DFT results

Crystal  Symmetry  Method  Result
monoclinic Au6Zn5Al  C2/m  r²SCAN  second-order elastic constant C44 52.1 GPa; second-order elastic constant C55 20.0 GPa; second-order elastic constant C66 50.8 GPa; second-order elastic constant C15 20.3 GPa; second-order elastic constant C25 -2.4 GPa; second-order elastic constant C35 -14.3 GPa
K2TcO4  C2/m  r²SCAN  EFG Vzz (Tc) -8.26 ×10²¹ V/m²; asymmetry parameter η of the Tc EFG tensor 0.30; Tc quadrupolar coupling constant CQ (absolute value) 25.8 MHz; highest ν_NQR(Tc) 4.26 MHz